HSE06 run on Li3InAl2Se6 in I-4 finished: calculated bandgap = 3.37 eV
r²SCAN run on BaSnWO6 in P312, using the BaPtWO6 cell parameters finished: static k value = 14.7